According to r2SCAN+rVV10, the band of the O-H stretch of hydrogen-bonded OH bonded to two Zn (one mode per cell) at the reacting site after the step O-H* + WF6 → O-WF5* + HF on amorphous InGaZnO<sub>4</sub> surface model (OH coverage = 6.9 nm⁻²) (A<sub>cell</sub> = 1.2 nm²) (remark: not checked against measurements; one small patch, and a learned potential made the glass; the product may have lower forms) has an out-of-plane IR intensity per cell of 60 km/mol. At the r2SCAN+rVV10 level, the band of the bend of CH bonded to two C and Ru (the 2nd highest in wavenumber of 6 such; one mode per cell) at the reacting site before the step O-Ru(C5H5)(CO)2* + H2O → O-Ru(OH)(CO)2* + CpH (earlier: RuCpEt(CO)2 binds at O-H and loses Et as C2H6) on α-cristobalite SiO2(101) with 4.9 single silanols per nm² (1.6 nm² cell) (remark: not checked against measurements) shows an out-of-plane IR intensity per cell of 0.0 km/mol. According to rev-vdW-DF2, the band of the bend of OH bonded to two Hf (the 5th highest in wavenumber of 6 such; one mode per cell) at the reacting site after the step O-H* + TaCl5 → O-TaCl4* + HCl on hydroxylated (-111)-oriented monoclinic HfO<sub>2</sub> surface with 2.3 × 10¹⁴ terminal and 2.3 × 10¹⁴ bridging OH per cm² (A<sub>cell</sub> = 1.3 nm²) (remark: not checked against measurements; the product may have lower forms; less sure, as it couples to atoms that were held) has an out-of-plane IR intensity per cell of 49 km/mol. According to GGA-PBEsol, the band of the antisymmetric N-H stretch of NH2 bonded to Hf and Si (one mode per cell) at the reacting site after the step N-H* + Hf(NEtMe)4 → N-Hf(NEtMe)3* + HNEtMe on Si(100)-(2×1), with one NH2 and one H on each dimer, and every NH2 on the same side of the row (1.2 nm² cell) (remark: not checked against measurements; the product may have lower forms) has an out-of-plane IR intensity per cell of 0.0 km/mol. At the r2SCAN+rVV10 level, the band of the symmetric N-H stretch of hydrogen-bonded NH2 bonded to Si (4 modes per cell) at the reacting site before the step N-H* + Hf(NMe2)4 → N-Hf(NMe2)3* + HNMe2 on β-Si<sub>3</sub>N<sub>4</sub>(10-10) surface terminated with 4.5 NH<sub>2</sub> and 4.5 NH per nm² (A<sub>cell</sub> = 1.3 nm²) (remark: not checked against measurements) shows an out-of-plane IR intensity per cell of 10 km/mol. According to GGA-PBEsol, the band of the C-C stretch of CH bonded to two C (mixed with the bend of CH bonded to two C and Co; the highest in wavenumber of 4 such; 2 modes per cell) at the reacting site after the step aniline → NHPh* + H* (aniline dissociates at a bond to H) on Co(0001) with no preadsorbed species (A<sub>cell</sub> = 0.8 nm²) (remark: not checked against measurements; the product may have lower forms) has an out-of-plane IR intensity per cell of 0.9 km/mol. According to rev-vdW-DF2, the band of the wag of NH2 bonded to Al (mixed with the rock of NH2 bonded to Al; the higher in wavenumber of 2 such; one mode per cell) at the reacting site before the step N-H* + N-Hf(NH2)3* → (N)2Hf(NH2)2* + NH3 (earlier: HfCl4 binds at N-H and loses Cl as HCl, then NH3 replaces the grafted group's Cl with NH2, releasing HCl (three times)) on AlN(10-10), with one NH2 on each top Al and one H on each top N (0.9 nm² cell) (remark: not checked against measurements) has an out-of-plane IR intensity per cell of 3.7 km/mol. According to rev-vdW-DF2, the band of the antisymmetric Ru-N stretch of NH2 bonded to two Ru (one mode per cell) at the reacting site before the step NH2* → NH* + H* (earlier: NH2 is adsorbed alone) on Ru(0001) with no preadsorbed species (A<sub>cell</sub> = 1.0 nm²) (remark: not checked against measurements) has an out-of-plane IR intensity per cell of 0.0 km/mol. According to GGA-PBEsol, the band of the Hf-Cl stretch of Cl bonded to Hf (the lower in wavenumber of 2 such; one mode per cell) at the reacting site after the step S-H* + HfCl4 → S-HfCl3* + HCl on (2×1)-reconstructed Ge(100) surface with each dimer capped by one SH and one H and all SH on the same side of the row (A<sub>cell</sub> = 1.3 nm²) (remark: not checked against measurements; the product may have lower forms) has an out-of-plane IR intensity per cell of 0.6 km/mol. At the rev-vdW-DF2 level, the band of the O-H stretch of weakly hydrogen-bonded OH bonded to two Al (the higher in wavenumber of 2 such; one mode per cell) at the reacting site before the step O-SiMe3* + AlMe3 → O-AlMe2* + SiMe4 (earlier: SiMe3(NMe2) binds at O-H and loses NMe2 as HNMe2) on (0001)-oriented α-Al<sub>2</sub>O<sub>3</sub> with a hydroxylated surface (15.3 bridging OH sites/nm²) (A<sub>cell</sub> = 1.4 nm²) (remark: not checked against measurements) shows an out-of-plane IR intensity per cell of 53 km/mol. At the rev-vdW-DF2 level, the band of the rock of SiH3 bonded to Si (2 modes per cell) at the reacting site after the step Si2H6(g) → Si2H5* + H* (at the two atoms of one dimer (bare Si and bare Si)) on clean 2×1-reconstructed Si<sub>0.5</sub>Ge<sub>0.5</sub>(001) surface (A<sub>cell</sub> = 2.5 nm²) (remark: not checked against measurements; the product may have lower forms) shows an out-of-plane IR intensity per cell of 7.1 km/mol.